First-principles data

Calculations on Ce2Fe6Be11 (R-3m) with r2SCAN yield a net magnetic moment μ of 0.00 μ_B/atom.